Hf5TaVC3 in P3m1; r²SCAN; density of states within about 0.2 eV of the Fermi level 0.390 states/eV per atom; spin polarisation near the Fermi level 16.63 %; largest spin moment on one atom 2.080 μB
Cd5ZnS5Te in P3m1; GGA-PBEsol (remark: without LO-TO splitting); highest zone-center phonon 314 cm⁻¹
Al1 Rh1 Ru1 Ti1 in F-43m, +1.2% biaxial strain in the (110) plane; r²SCAN; density 8.229 g/cm³; mean distance to the nearest neighbour 2.615 Å; shortest distance from Ti to its first shell of neighbours 2.615 Å; longest distance from Ti to its first shell of neighbours 2.654 Å; strain normal to the (110) plane -0.831 %
Al4 Co5 Fe1 in P4/mmm, at 20 GPa; LDA; magnetic moment 0.5 μB per atom